DFT results

Compound; Space group; Case; Theory; Remark; Result
(110)-oriented Heusler MnCu₂In surface; -; slab thickness = 4.3 Å; r2SCAN; -; "density of states within about 0.2 eV of the Fermi energy 0.496 states/eV per atom; DOS spin polarization near EF -13.91 %; maximum local spin moment 4.295 Bohr magnetons"
(110)-oriented tetragonal Co₃PdNi₂ surface; P4/mmm; slab thickness = 7.1 Å; HSE06; doubtful: the cells may be in different spin or electronic states, so their differences needn't come from the stated change; work function Φ 4.3 eV
hexagonal Ca₂Mg₆Y; P6/mmm; -; PET-OMat-S (machine-learned potential); -; "second-order elastic constant C44 12.10 GPa; isotropic Poisson ratio (VRH) 0.254; aggregate compressional wave velocity VP 5.030 km/s; polycrystalline shear wave velocity 2.890 km/s; Debye temperature from elastic wave velocities 315.6 K"
(110)-oriented tetragonal MnBiO₄ surface; I4₁/amd; slab thickness = 5.1 Å; r2SCAN; -; "mean nearest-neighbour (NN) spacing 1.776 Å; distance between the top and bottom atomic planes of the slab 4.297 Å; shortest interatomic distance 1.630 Å"
VIr8; I4/mmm; (100) surface, 8.1 Å film; HSEsol; -; density of states within about 0.2 eV of the Fermi energy 0.672 states/eV per atom
trigonal InGaAlSb₃; P3m1; substitutional Pb impurity at the In site (site 1 of 2), 1/6 substitution; HSE06; doubtful: it includes the strain energy of another functional's geometry; ΔE_sub 1.3 eV
orthorhombic NbNiTe₅; Cmcm; -; r2SCAN+D3(BJ); -; density of states within about 0.4 eV of the Fermi energy 0.323 states/eV per atom
VPt2SSe5; Cm; -; rVV10; -; ΔHf -0.4 eV/atom
orthorhombic WMo₃Se₆Te₂; Pmm2; substitutional Sb impurity at the Te site, 1/4 substitution; DD-RSH-CAM; doubtful: a hybrid seldom loses a moment, so this one has probably kept a false state from its start; "theoretical largest spacing between adjacent energy levels near the Fermi level 0.838 eV; theoretical E_gap (HOMO-LUMO) 0.000 eV; total spin magnetic moment of the cell 0.000 Bohr magnetons; maximum local spin moment 0.000 Bohr magnetons"
YbPb3; Pm-3m; (111) surface, 5.6 Å film; HISS+SOC; doubtful; density of states within about 0.2 eV of the Fermi energy 0.479 states/eV per atom
Co3Ag2Al; C2/m; (100) surface, 8.1 Å film; WC; -; total magnetic moment per atom 0.8 μB/atom
hexagonal ZrTa₄C₃; P6₃/mmc; substitutional Hf impurity at the Zr site, doped with 25% hafnium; r2SCAN; -; "cell length a 3.137 Å; lattice constant c 25.66 Å; average distance from the dopant site to its 12 nearest neighbors 3.130 Å; relative change in volume per atom -0.209 %"
orthorhombic Nb₂WGe₆; C222; -; HSE06; -; bulk modulus B 174 GPa
RhCo5Pt2; I4/mmm; neutral Rh-on-Co antisite (next to 8 Co and 4 Pt), 32-atom cell, from the pure elements; PBEsol; -; energy of formation 0.1 eV
cubic WFe₄Zn; F4̄3m; substitutional Mn impurity at the Fe site, 1/16 substitution; r2SCAN; -; "cell length a 6.681 Å; average distance from the dopant site to its 6 nearest neighbors 2.374 Å; relative change in volume per atom -0.499 %"
Pd6Au5Zn; Immm; Pt substituting for Au (site 2 of 3), 4% Pt; r2SCAN; doubtful: it relaxed to a cell whose proportions differ from the given one's by over 8%; density of states within about 0.4 eV of the Fermi energy 0.609 states/eV per atom
monoclinic Ta₄Se₃S₃; Pm; -; r2SCAN; -; mean separation ⟨d⟩ between tantalum and its 6 closest neighbors 2.597 Å
CuMnZrS4; Imma; neutral Mn-on-Zr antisite, 28-atom cell, from the pure elements; PBEsol; -; energy of formation 2.8 eV
Pt5PbSi; P4/mmm; neutral Pt vacancy (11-fold site), 28-atom cell, from the pure elements; PBEsol; -; energy of formation 1.2 eV
monoclinic Ga₄C₃; C2/m; -; r2SCAN; doubtful: two programs disagree under PBEsol; median energy of optical excitations 5.060 eV
Na2Pb2S3; C2/m; -; HSE06; -; V/N 29 A^3/atom
cubic CaSnF₆; Fm3̄m; -; PBEsol; -; V/N 19 A^3/atom
MgZr2Sn; I4/mmm; (100) surface, 4.3 Å film; MS1; -; work function Φ 3.7 eV
orthorhombic Y₅Rh₂Au; Fmmm; substitutional Cd impurity at the Au site, 1/4 substitution; PET-OMAD-S (machine-learned potential); -; ΔE_sub 1.0 eV
orthorhombic HfZrGe₂; Pmc2₁; substitutional Pb impurity at the Ge site (next to 2 Ge, 4 Hf and 3 Zr), 1/16 substitution; PET-OMat-S (machine-learned potential); -; ΔE_sub 2.1 eV
(110)-oriented tetragonal V₄MoIr₅ surface; P4/mmm; slab thickness = 7.7 Å; PBEsol; -; surface energy γ 3.4 J/m2
tetragonal FeIr₄Co₃; I4/mmm; neutral Ir on the Co site (next to 4 Fe and 8 Ir), supercell size: 32 atoms; r2SCAN; -; "average nearest-neighbor outward relaxation at the defect site 0.024 Å; maximum change in position of a host atom 0.039 Å"
Ca4MgCdP2As2; Cm; -; HSE06; doubtful: it includes the strain energy of another functional's geometry; ΔHf -1.1 eV/atom
Cd2ZnTe3; Cc; (010) surface, 6.7 Å film; r2SCAN+D3(BJ)-ATM; -; EA 3.5 eV
monoclinic HfSeTe; Cm; substitutional Sb impurity at the Te site (site 4 of 5), 1/10 substitution; TM; -; density of states within about 0.4 eV of the Fermi energy 0.219 states/eV per atom
orthorhombic Au₆Ag₅Cu; Immm; -; PET-OMAD-S (machine-learned potential); -; lowest q = 0 optical phonon frequency ν_opt (minus sign if imaginary) 57.52 cm^-1
LaIr2SnSb; P4/nmm; (100) surface, 8.8 Å film; LDA; -; density of states within about 0.2 eV of the Fermi energy 0.663 states/eV per atom